Simulation summary

We ran SCAN+rVV10 on the (100) surface of Cd2SeTe (P4/nmm) (8.3 Å film) and found that its ionisation energy is 5.04 eV.

When the (110) surface of SrPbSe2 (P4/mmm) (9.2 Å film) is calculated with DFT-LDA, the ionisation energy is 4.58 eV.

When the (010) surface of Cs₂In₂As₂O (C2/m, no. 12) (10.8 Å thin film) is calculated with mTASK, the ionisation energy is 3.56 eV.

We ran HISS+SOC on the (100) surface of ordered Cs₀.₅Rb₀.₅HCl₂ (I422, no. 97) (14.3 Å thin film) and found that its ionisation energy is 8.21 eV.